DFT results

an SnS-type monolayer of PbSnSSe (Sn and S above, Pb and Se below), uniform polarization reversal at fixed lattice, s is the path length over all atoms; r2SCAN+rVV10 (remark: not checked against measurements); polar displacement of the metals along the armchair axis at s = 0.12 Å: 0.27 Å; polar displacement of the metals along the armchair axis at s = 0.24 Å: 0.20 Å; polar displacement of the metals along the armchair axis at s = 0.37 Å: 0.11 Å; polar displacement of the metals along the armchair axis at s = 0.51 Å: 0.00 Å; polar displacement of the metals along the armchair axis at s = 0.6 Å: -0.07 Å; polar displacement of the metals along the armchair axis at s = 0.73 Å: -0.16 Å